First-principles data

Formula & Space group & Case & Theory & Shortest P-N distance [Å] & Distance of P from the nearest ideal Al site (a vacated one) [Å] \\
\hline
AlTiN₂ & I4₁/amd & P bound to the Ti vacancy, 3 N adjacent to P, one Al atom relocated from its regular position to one of the Ti sites & r2SCAN & 1.76 & 0.39 \\